* Co4RuAl3 (P4mm): PET-OMat-S (machine-learned potential) bulk modulus K 163 GPa